Within r2SCAN meta-GGA, fcc Cu symmetric tilt Σ5 (210)/[001] GB with Fe solute (replacing the least crowded copper atom, one solute atom for every 0.86 nm²) (remark: this method missed its lab check) is found to have an E$_{seg}$ vs. substitutional solute in bulk Cu (E$_{seg}$ < 0: segregation favored) of -0.09 eV.